Computed values

1. c-boron nitride, complex of O replacing N and O replacing N, defect charge 0, Cs point symmetry: RPBE at r2SCAN's lattice mean distance from O to 3 B neighbours (for the defect's O with the shorter distance to its nearest B) 1.484 Å, mean distance from O to 3 B neighbours (for the defect's O with the longer distance to its nearest B) 1.543 Å